* attack of two HF molecules in water that cleaves the Si–O bond of Si(OH)F₂-OSiH₃ (a molecular model of SiO₂), reactants plus 3 explicit H2O, preformed etchant complex conc. 1 M, associative mechanism: ωB97M-V/SMD//B3LYP-D4 (remark: this method missed its lab check; a structure keeps a stray imaginary mode) G(INT3, adduct) − G(separated reactants) at 25 °C 11.9 kJ mol⁻¹
* Al-terminated C2/m CuAl(001) under a thin melt-quenched Al2O3 layer, layer of 51 atoms per nm², mean of 2 samples, cut with its top layer 0.22 Å above the next (Al) layer, termination variant 1, 146 Å² surface cell, cell with β = 125°: LAK + Boltzmann transport (remark: the same calculation in r2SCAN missed its lab check on pure metals; a learned potential made the layer; the bare face reconstructs in this cell) diffuse scattering fraction 1 - p (0 for specular scattering) 0.775, resistivity increase due to surface scattering times film thickness, per surface, for thick films, averaged over the direction of current flow 18.22 μΩ cm nm, Δρ·d per surface, thick-film limit, I ∥ [010] 14.34 μΩ cm nm, Δρ·d per surface, thick-film limit, I ∥ [100] 22.09 μΩ cm nm
* (0001) face of beta-Si₃N₄ bearing 6.0 fluorine atoms and 6.0 NH groups per square nanometer, etch step (*N)2SiF2 + HF(g) → (*N)SiF3 + *NH (HF breaking the Si-N back bond; once the site has reacted with 1 HF; the site also has a dative bond to *NH2), 1.50 nm² supercell: HSE06-D3(BJ)//r2SCAN+rVV10 (remark: r2SCAN+rVV10 missed its lab check on barriers; other bonds change too) activation energy of the reverse reaction 2.23 eV
* amorphous Si₂N₂O surface model with NH₂, OH and NH groups at respective areal densities of 1.7, 3.4 and 3.4 nm⁻², PCl3 adsorbed, 1.18 nm² surface unit cell: r2SCAN+rVV10 (remark: not checked against measurements; one patch of a glass that a learned potential made; the slab has a lower form) adsorption energy for molecular (undissociated) adsorption, negative if favorable -0.54 eV
* decomposition of adsorbed CH₃C(N)NC(CH)O to adsorbed CH₃C(N)N and adsorbed CHCO on the Cu(111) surface: RPBE//rev-vdW-DF2 (remark: not checked against measurements) surface reaction energy ΔE, each adsorbate in its own cell 0.62 eV
* cubic Y2O3 [Ia-3], vacancy of O next to a vacancy of O, charge -1, spin 1/2, about C2 symmetry, nucleus: O with 4 Y at 2.24 to 2.29 Å, 4.29 Å from the atom with the most spin, mean of 2 alike: DFT-HSE06 ¹⁷O HFC principal value A_ii (lowest in magnitude) -7.07 MHz, oxygen-17 hyperfine interaction tensor eigenvalue with the middle absolute value -7.21 MHz, largest-magnitude principal value of the ¹⁷O hyperfine tensor -11.9 MHz, core-polarisation term of the isotropic ¹⁷O HFCC 0.99 MHz
* BN [F-43m], Ga-for-B substitution (Ga_B): DFT-r2SCAN distance between Ga and its nearest neighbor N in the 0 charge state 1.79 Å, displacement of Ga from the lattice site in charge state 0 0.00 Å
* non-crystalline Al₂O₃, reaction Al-O + H2O → Al-OH + H-O of one molecule with one Al-O bond, bond selected as typical, Al–O distance 1.78 Å, first shell of 5 O for the attacked Al and 3 Al for the leaving O, Al–O–Al angles involving the bond 129°, 136°: PBE0-D3(BJ) on r2SCAN+rVV10 geometries (remark: not checked against measurements; a learned potential made the glass; other bonds change too; the search is unsure in glasses with a metal) reactant complex energy with respect to the isolated molecule and the empty glass 0.16 eV
* a-InGaZnO₄ (cooling rate 3 K/ps), O atom (bonded to 1 In and 2 Ga; 3.27 Å from the defect) at an O vacancy (charge 0; the missing O was bonded to 1 In, 1 Ga and 2 Zn; nearest metals Zn at 1.7 Å, Ga at 1.8 Å, Zn at 2.3 Å, In at 2.4 Å and Zn at 2.9 Å): DFT-r2SCAN (remark: such values missed their lab check; a learned potential made the glass) C_Q (e²qQ/h) of ¹⁷O 4.13 MHz, quadrupolar asymmetry 0.27
* second intermediate species in Si–N bond rupture via HF attack on Si(NH₂)F₂-N(SiH₃)₂ (a molecular model of silicon nitride) in water, 3 further explicit waters, etchant at 1 mol/L, associative path; at this point: adduct: B3LYP-D4/C-PCM distance between the central Si and the leaving N 1.796 Å, new-bond length d(Si–O) 1.936 Å, ∠(new bond, bond to LG) 177 degrees
* H_i in a-Ga-Zn-O (Ga:Zn = 1:5), Fermi level at the conduction band edge, relative to ½H₂: DD-PBE0 (remark: a learned potential made the glass; not checked against measurements) site-to-site standard deviation of the formation energy in charge state +1 0.28 eV, standard deviation of E_form across sites for q = -1 (only the hydride included at q = -1) 0.32 eV
* gas-phase dissociative electron attachment e⁻ + MeOCH2CH2OMe → CH2OMe⁻ (rearranged) + CH2OMe, parent molecule: 1,2-dimethoxyethane: r2SCAN-D4//ωB97X-D3(BJ) (remark: not checked against measurements) thermochemical reaction threshold ΔE(0 K) 1.42 eV
* methyl-functionalized amorphous SiO₂ (model of SiOCH) with 2.8 Si-CH₃/nm² and 1.4 OH/nm², reaction O-H* + CoCp(CO)2 → O-Co(CO)2* + CpH (CoCp(CO)2 = dicarbonyl(cyclopentadienyl)cobalt), 1.45 nm² surface unit cell: ωB97M-V//r2SCAN+rVV10 (remark: r2SCAN+rVV10 missed its lab check on barriers; one patch of a glass that a learned potential made; the slab may have a lower form) reaction barrier from the adsorbed state 2.00 eV, transition-state energy relative to the separated reactants 1.19 eV
* dimer-reconstructed Si(100)-(2×1) surface with each dimer atom capped by one Cl, etch step (*Si)2GeCl2 → the surface without it + GeCl2(g) (GeCl2 leaving; once the site has reacted with 1 Cl2; Ge in place of the reacting Si atom), surface unit cell of 1.18 nm²: RPBE//r2SCAN+rVV10 (remark: not checked against measurements; includes the strain of a crowded layer) reaction energy to the adsorbed products, before desorption -0.43 eV
* CH₃CH₂CH₂CH₃/TiSi(210) (Si termination, lattice parameters b < c < a): optB88-vdW//rev-vdW-DF2 (remark: the same calculation in rev-vdW-DF2 missed its lab check) ΔE_ads (negative for stable adsorption) -0.56 eV, formation energy relative to CH₄(g) and H₂(g) 1.39 eV
* SiN:H (Si-rich, amorphous, H content 13 at.%, model Si₅₂N₅₆H₁₆), reaction Si-N + H2O → Si-OH + H-N of one molecule with one Si-N bond, at one 1.81 Å bond picked for a low product, with the attacked Si bonded to 1 H, 2 N and 1 Si, and the leaving N to 3 Si at angles of 107° and 133° to the bond, with the molecule beside it, before it reacts: r2SCAN+rVV10 (remark: the glass is a bond-switching model) separation between the Si under attack and the departing N 1.77 Å, Si–O_mol distance at the attacked Si 3.17 Å, distance between the O of the molecule and the transferred H 0.97 Å, leaving N–transferred H separation 3.84 Å